First-principles data

formula; system; functional; remark; thermochemical threshold energy at 0 K [eV]
dissociative attachment process e + SnCl₂I → I⁻ + SnCl₂ in the gas phase; -; PBE0-D3(BJ)//ωB97X-D3(BJ); not checked against measurements; -2.07
e + ZrCl₄(OH₂) → Cl + ZrCl₃(OH₂)+ + 2e (dissociative ionization, gas phase); -; ωB97M-V//ωB97X-D3(BJ); not checked against measurements; 11.17
gas-phase dissociative ionization e⁻ + ZnHMe → ZnH⁺ + CH3 + 2 e⁻; -; CCSD(T)//ωB97X-D3(BJ); not checked against measurements; 11.04
the gas-phase dissociative ionization e⁻ + RuOCl4 → RuOCl3 + Cl⁺ + 2 e⁻; -; r²SCAN-D4//ωB97X-D3(BJ); not checked against measurements; 14.77
gas-phase dissociative ionization e⁻ + NEtMe2 → NEtMe⁺ (rearranged) + CH3 + 2 e⁻; parent molecule: ethyldimethylamine; ωB97M-V//ωB97X-D3(BJ); -; 8.43
the gas-phase dissociative ionization e⁻ + CH2ClI → CH2Cl⁺ + I + 2 e⁻; -; CCSD(T)//ωB97X-D3(BJ); -; 10.76
gas-phase dissociative electron attachment e⁻ + ZnH(OiPr) → Zn(OiPr) + H⁻; -; r²SCAN-D4//ωB97X-D3(BJ); not checked against measurements; 2.67
dissociative attachment of a free electron to P₂H₄ (gas phase, products PH₂PH⁻ and H); parent molecule: diphosphane; CCSD(T)//ωB97X-D3(BJ); not checked against measurements; 1.74